First-principles data

rVV10 run on PdNb2Te6 in C2/m, -3% uniaxial strain along [010] finished: density of states within about 0.2 eV of the Fermi level = 0.254 states/eV per atom, energy relative to the unstrained cell = 6.408 meV/atom, uniaxial stress, positive in tension = -2.572 GPa
HSE06+D3(BJ) run on C9H3Br2NO2S in C2/c, monoclinic finished: formation energy = -0.07 eV per atom
r²SCAN run on TeSeO4 in Ima2, orthorhombic, -4.5% biaxial strain in the (100) plane, other dimensions held finished: calculated band gap = 3.08 eV
PET-OMat-S (machine-learned potential) run on Al4N2AsSb in P3m1, trigonal finished: volume = 16.2 Å³ per atom